According to vdW-DF2, CsH₂N (Cm) (+2% biaxial strain in the (100) plane) has a strain-induced change in total energy of 0.748 meV/atom and a half-trace of the in-plane stress tensor (compression negative) of 0.429 GPa.

According to PBEsol, NaBaSb (P4/nmm) has a volume per atom of 34.4 Å3/atom.

At the WC level, Li₂Ba₂ZrS₅ (C2/m) (+0.5% biaxial strain in the (001) plane) shows a volume per atom of 23.0 Å3/atom.

At the PBEsol level, SrMg2PAs (I4mm) shows an effective mass of electrons of 0.25 m_e.

At the r2SCAN level, KBaYWO₆ (F4̄3m) shows an E_f of -3.03 eV/atom.

According to LDA, BaHgBiH (P4/nmm) has a C33 of 72.49 GPa, a C44 of 28.98 GPa, a VRH Poisson's ratio of 0.274, a longitudinal sound speed in the polycrystalline material of 2.961 km/s, a polycrystalline transverse sound velocity of 1.652 km/s and a Debye temperature from elastic constants of 191.1 K.

At the r2SCAN level, MgZr₂O₅ (Cmcm) shows an E_f of -3.50 eV/atom.

According to PET-OMat-S (machine-learned potential), B₂NP (P4̄m2) has a volume per atom of 8.6 Å3/atom.